At the DFT (r2SCAN) level, Mo substituting for Zr in ZrNbRu2 (P4/mmm) (1 in 8) shows a mean density of states in a window of roughly ±0.4 eV centred on EF of 0.557 states/eV per atom.

According to DFT-PBEsol, Mn₃GeC (Pm3̄m) has a mean density of states in a window of roughly ±0.4 eV centred on EF of 0.738 states/eV per atom, a near-EF spin polarization of -26.71 % and a maximum site-projected spin moment of 0.892 μ_B.

At the r²SCAN+D3(BJ)-ATM level, CaNbBi₂O₈ (Cmmm) shows a mean density of states in a window of roughly ±0.4 eV centred on EF of 0.154 states/eV per atom.

At the DFT-PBEsol level, a neutral Zr interstitial in SnZr2MoS8 (C2/m) (24-atom cell) shows a mean density of states in a window of roughly ±0.4 eV centred on EF of 0.387 states/eV per atom.

According to DFT-PBEsol, a neutral indium antisite on the tungsten site in WInO₄ (Cmmm) (cell size N_atoms = 24) (remark: doubtful: the average over energy may be far from the value at the Fermi level itself, and can even change the other way) has a mean density of states in a window of roughly ±0.4 eV centred on EF of 0.162 states/eV per atom.

At the mBEEF level, Ni substituting for Hf in Hf2Si (I4/mcm) (25% Ni) shows a mean density of states in a window of roughly ±0.4 eV centred on EF of 0.670 states/eV per atom.

According to DFT-PBEsol, O substituting for N (site 1 of 2) in Mn4ZnN3 (P63/mmc) (5.56% O) has a mean density of states in a window of roughly ±0.4 eV centred on EF of 0.607 states/eV per atom, a near-EF spin polarization of -18.51 %, a total spin moment per cell of 51.57 μ_B and a maximum site-projected spin moment of 2.331 μ_B.

At the rVV10 level, platinum incorporated on the tantalum sublattice (13-fold site) in Ta₂Se (P4/nmm) (1 out of 16) shows a mean density of states in a window of roughly ±0.4 eV centred on EF of 0.539 states/eV per atom.

At the DFT-PBEsol level, copper incorporated on the cobalt sublattice in full-Heusler MnCo₂Al (1 out of 16) shows a mean density of states in a window of roughly ±0.4 eV centred on EF of 0.597 states/eV per atom, a near-EF spin polarization of 52.97 %, a total spin moment per cell of 33.85 μ_B and a maximum site-projected spin moment of 2.702 μ_B.

At the optB88-vdW level, a neutral palladium antisite on the tin site in BaPd₄SnP₂ (P4/mmm) (cell size N_atoms = 32) shows a mean density of states in a window of roughly ±0.4 eV centred on EF of 0.607 states/eV per atom.

According to DFT (r2SCAN), Co₃Ni (P6̄m2) has a mean density of states in a window of roughly ±0.4 eV centred on EF of 0.776 states/eV per atom, a near-EF spin polarization of -70.97 % and a maximum site-projected spin moment of 1.858 μ_B.

According to DFT (r2SCAN), a neutral Y-on-Mn antisite in YMn2Ge2 (I4/mmm) (25-atom cell) has a mean density of states in a window of roughly ±0.4 eV centred on EF of 0.526 states/eV per atom, a near-EF spin polarization of -38.43 %, a total spin moment per cell of 31.2 μ_B and a maximum site-projected spin moment of 3.656 μ_B.

At the HSE03 level, a neutral Sc-on-Ru antisite in Sc3RuAl2 (P4/mmm) (24-atom cell) shows a mean density of states in a window of roughly ±0.4 eV centred on EF of 0.358 states/eV per atom.

According to hybrid DFT (HSE06), Ni₂Cu₄Al₉ (P3̄m1) has a mean density of states in a window of roughly ±0.4 eV centred on EF of 0.184 states/eV per atom.

At the DFT (r2SCAN) level, FeCo₃ (Pm3̄m) shows a mean density of states in a window of roughly ±0.4 eV centred on EF of 0.704 states/eV per atom, a near-EF spin polarization of -65.63 % and a maximum site-projected spin moment of 2.870 μ_B.

According to rVV10, LuTi7Co8 (Fd-3m) (far pair) has a mean density of states in a window of roughly ±0.4 eV centred on EF of 1.028 states/eV per atom, a near-EF spin polarization of 20.39 % and a maximum site-projected spin moment of 0.975 μ_B.

According to DFT (r2SCAN), a neutral V-on-Ti antisite in Ti2VC (P63/mmc) (32-atom cell) (remark: doubtful: the cells may differ in a second way, such as a distortion that only some of them made, so their differences needn't come from the stated change) has a mean density of states in a window of roughly ±0.4 eV centred on EF of 0.910 states/eV per atom.

At the HISS level, Y6P3TeSe2 (P-1) shows a mean density of states in a window of roughly ±0.4 eV centred on EF of 0.272 states/eV per atom.

According to DFT (r2SCAN), a neutral argon interstitial defect in In₃Se₂ (R3̄m) (cell size N_atoms = 35) has a mean density of states in a window of roughly ±0.4 eV centred on EF of 0.225 states/eV per atom.

At the HSEsol level, Ti₂V₄Pd₃ (Fmm2) shows a mean density of states in a window of roughly ±0.4 eV centred on EF of 0.885 states/eV per atom.

At the DFT (r2SCAN) level, TiMoCN (P3) shows a mean density of states in a window of roughly ±0.4 eV centred on EF of 0.374 states/eV per atom.

According to mBEEF, Ru₂IrNiAl₄ (Pmm2) has a mean density of states in a window of roughly ±0.4 eV centred on EF of 0.236 states/eV per atom.

At the DFT (LDA) level, arsenic incorporated on the sulfur sublattice in Pt₂SSeTe₂ (P3̄m1) (1 out of 6) shows a mean density of states in a window of roughly ±0.4 eV centred on EF of 0.365 states/eV per atom.

According to mBEEF, cadmium incorporated on the silver sublattice (site 2 of 3) in Pt₃Ag₅ (P4/mmm) (1 out of 20) (remark: doubtful) has a mean density of states in a window of roughly ±0.4 eV centred on EF of 0.703 states/eV per atom.

At the rev-vdW-DF2 level, Ca₃Au₄Sn (R3̄m) shows a mean density of states in a window of roughly ±0.4 eV centred on EF of 0.407 states/eV per atom.

At the DFT-PBEsol level, TiTa₂Ru₆Al₃ (P3̄m1) shows a mean density of states in a window of roughly ±0.4 eV centred on EF of 0.477 states/eV per atom.

At the DFT (r2SCAN) level, copper incorporated on the platinum sublattice (next to 8 Fe and 4 Pt) in Fe₅Pt₃ (Cmmm) (1 out of 12) shows a mean density of states in a window of roughly ±0.4 eV centred on EF of 0.631 states/eV per atom, a near-EF spin polarization of -58.03 %, a total spin moment per cell of 64.76 μ_B and a maximum site-projected spin moment of 3.187 μ_B.

At the DFT-PBEsol level, a neutral hafnium antisite on the gallium site (next to 4 Ga, 2 Hf and 6 Ti) in HfTi₅Ga₆ (Immm) (cell size N_atoms = 36) shows a mean density of states in a window of roughly ±0.4 eV centred on EF of 0.768 states/eV per atom.

At the HSE12s+SOC level, BaSrMg₄ (F4̄3m) shows a mean density of states in a window of roughly ±0.4 eV centred on EF of 0.739 states/eV per atom.

At the DFT (r2SCAN) level, copper incorporated on the nickel sublattice in ScRh₂Ni (P4/mmm) (1 out of 8) shows a mean density of states in a window of roughly ±0.4 eV centred on EF of 0.990 states/eV per atom.

At the DFT (r2SCAN) level, palladium incorporated on the copper sublattice (site 3 of 4) in MgY₃Cu₈ (Cm) (1 out of 24) shows a mean density of states in a window of roughly ±0.4 eV centred on EF of 0.555 states/eV per atom.

At the r²SCAN+SOC level, gold incorporated on the silver sublattice (site 2 of 3) in PtAg₅ (P6̄m2) (1 out of 20) (remark: doubtful) shows a mean density of states in a window of roughly ±0.4 eV centred on EF of 0.340 states/eV per atom.